1. La2SbTe [P4/mmm]: r2SCAN+rVV10 density 6.40 g cm⁻³, energy above the convex hull of competing phases 0 meV per atom, cohesion energy 5.16 eV atom⁻¹, N(E_F) 0.41 per eV per atom